compound	symmetry	theory	result
tetragonal In4ScTi2	I4/mmm	r2SCAN	magnitude of the Ti quadrupole coupling constant 14.9 MHz; highest-frequency Ti NQR line 3.19 MHz; EFG Vzz (In) -12.7 ×10²¹ V/m²; ηQ(In) 0.02; magnitude of the In quadrupole coupling constant 236 MHz; highest-frequency In NQR line 39.4 MHz
Dion–Jacobson CsLaO7Ta2	-	r2SCAN	magnitude of the La quadrupole coupling constant 16.6 MHz; highest-frequency La NQR line 3.56 MHz; EFG Vzz (Ta) -13.2 ×10²¹ V/m²; ηQ(Ta) 0.00; magnitude of the Ta quadrupole coupling constant 1013 MHz; highest-frequency Ta NQR line 217 MHz
orthorhombic CrTiV	Imma	r2SCAN	magnitude of the V quadrupole coupling constant 1.15 MHz; highest-frequency V NQR line 0.236 MHz; EFG Vzz (Cr) 2.19 ×10²¹ V/m²; ηQ(Cr) 0.52; magnitude of the Cr quadrupole coupling constant 7.95 MHz; highest-frequency Cr NQR line 4.15 MHz
tetragonal Au3NbPd4	I4/mmm	r2SCAN	magnitude of the Pd quadrupole coupling constant 99.3 MHz; highest-frequency Pd NQR line 28.9 MHz